DFT results

## AuCuIn in F-43m, on the lattice of AuAgIn
DFT (PBE) results
average DOS within approximately ±0.2 eV of the Fermi level: 0.438 states/eV per atom
⟨vF⟩: 9.937 10⁵ m/s

## GaAl2P3 in I-4m2, tetragonal
DFT (PBEsol) results
remark: without LO-TO splitting
highest phonon wavenumber at q = 0 (without LO–TO splitting): 448 1/cm